crystal	case	method	remark	smallest-magnitude principal value of the ¹⁷O hyperfine tensor [MHz]	¹⁷O HFC principal value Aii (second largest in magnitude) [MHz]	principal component of A(¹⁷O) with the largest absolute value [MHz]	core spin-polarisation contribution to A_iso(¹⁷O) [MHz]
α-aluminum oxide	tantalum in an interstitial position (Ta_i), charge +1, spin 1, about S6 symmetry, nucleus: O with 4 Al at 1.82 to 1.98 Å, 4.48 Å from the atom with the most spin, mean of 6 alike	HSE06	-	-0.36	-0.37	-0.85	0.04
monoclinic zirconium dioxide	lead atom occupying a zirconium lattice site (Pb_Zr), charge -1, spin 1/2, about C1 symmetry, nucleus: O with 2 Zr at 2.00 to 2.10 Å and 1 Pb at 2.19 Å, 2.19 Å from the atom with the most spin	HSE06	this charge is never the stable one	-47.7	-48.0	-92.9	12.0